At the r2SCAN+rVV10 level, a (201)-oriented AlSbTe surface (space group Pnma) shows a surface energy γ of 0.58 J/m^2.

According to r2SCAN meta-GGA, Pd2CuZn2Ga (space group Pmc2_1) has a plasma frequency anisotropy ω_p,mid/ω_p,max along the principal axes of 0.93, a solar-weighted absorptance of a planar surface of 24 %, a visible light transmittance of a film 10 nm thick of 53 %, a quasi-static Q_LSPR (−ε_1/ε_2) at 800 nm of 3.83, a reflectance R at λ = 800 nm of 90 % and a polarised reflectance contrast ΔR at 800 nm of 4 points.

At the r2SCAN meta-GGA level, BPON2 (space group P2_1) shows a net magnetic moment μ of 0.00 μB/atom.

At the r2SCAN meta-GGA level, the (001) surface of MgHgSb2 (space group P21/c) shows a surface energy γ of 0.30 J/m^2.

At the r2SCAN, with independent particles level, LaY3SnSb3 (space group Pm-3m) shows a k_film(365 nm) of 1.91 and a film refractive index at 365 nm of 2.71.

At the HSE06 hybrid DFT level, vaterite-type YBO3 (space group C2/c) (temperature: 300) shows a BTE-predicted c-direction phonon thermal conductivity κ_ph at room temperature in HSE06 of 7.43 W m-1 K-1.

According to r2SCAN+rVV10, ScZrN (space group P-6m2) has a net magnetic moment μ of 0.00 μB/atom.

At the HSE06 hybrid DFT level, Sc2PtAuSnSb (space group Pmm2) shows a calculated band-gap energy of 0.49 eV.

According to r2SCAN meta-GGA, ordered Sr0.25Ca0.75O (space group Pm-3m) has a largest principal value of the r2SCAN BTE lattice thermal conductivity tensor at room temperature of 10.97 W m-1 K-1.

According to r2SCAN+rVV10, a (12-32)-oriented alpha-germanium(II) telluride surface (space group R3m) has a surface energy γ of 0.45 J/m^2.

According to r2SCAN+U, Cu3AsO3 (space group R3c) has a B_0 of 19 GPa.

According to r2SCAN meta-GGA, Zn4P6N12S (space group I-43m) has a shear modulus of 87 GPa and a tensile modulus of 223 GPa.

At the r2SCAN+rVV10 level, CuHg2GaTe4 (space group I-42m) shows a shear modulus of 18 GPa and a tensile modulus of 49 GPa.

According to r2SCAN meta-GGA, NaLaFe6Pt2Sb24 (space group R-3) (temperature: 300) has a κ_ph ∥ c (300 K, BTE, r2SCAN) of 3.16 W m-1 K-1.

At the PBEsol with the coupling to phonons level, LiPd3H4 (space group Pbam) shows a γ of 6.35 mJ/(mol K²).

At the Boltzmann equation in r2SCAN+rVV10 level, ZrSn2Se4 (space group C2/m) shows a relative coherence contribution to the lattice thermal conductivity at room temperature (BTE, r2SCAN) of 5.82 %, an anisotropy factor κ_lat(max)/κ_lat(min) at room temperature from the BTE with the r2SCAN meta-GGA of 5.13, a smallest eigenvalue of the κ_L tensor at room temperature (r2SCAN-BTE) of 0.67 W m-1 K-1, a mean relative spectral width of the phonon modes at room temperature from Boltzmann transport theory at the r²SCAN level of 2.80 % and a mean κ_lat at room temperature obtained by solving the phonon Boltzmann equation with r2SCAN force constants of 1.67 W m-1 K-1.